DFT results

| compound | space group | case | theory | remark | result |
|---|---|---|---|---|---|
| CaPtZn3 | Cmcm | (110) surface, 5.1 Å film | HSE06 | doubtful | density of electronic states g(E) within roughly 0.2 eV on either side of the Fermi level 0.344 states/eV per atom |
| Ag3SbF12 | P-1 | neutral fluorine vacancy (site 2 of 6), 32-atom supercell | PBEsol | - | average outward movement of the atoms coordinating the defect site -0.026 Å; maximum change in position of a host atom 0.287 Å |
| LaPtAuAl2 | - | (100) film, about 9 Å thick (on the ordered crystal's own axes) | HSEsol | - | density of electronic states g(E) within roughly 0.2 eV on either side of the Fermi level 0.474 states/eV per atom |
| (110)-oriented ordered Mg1.5Zn1.5Ga surface | Cmcm | 7.7 Å slab | PBEsol | - | workfunction 3.74 eV |
| ZrTi2InB (zirconium titanium indium boride) | P2/m | substitutional niobium impurity at the zirconium site, 1 in every 6 substituted | LDA | - | density of electronic states g(E) within roughly 0.4 eV on either side of the Fermi level 0.716 states/eV per atom |
| ordered ZrSe0.5Te1.5 | Pm | - | r2SCAN+D3(BJ) | - | density of electronic states g(E) within roughly 0.2 eV on either side of the Fermi level 0.158 states/eV per atom |
| Ti3SiO8 | Cm | neutral Ti vacancy (5-fold site), 36-atom cell, from the pure elements | PBEsol | doubtful | formation energy E_f 14.86 eV |
| (10-11)-oriented intermetallic Pt2Ag surface | P-3m1 | 13.6 Å slab | rMS-RPBEl | - | workfunction 4.99 eV |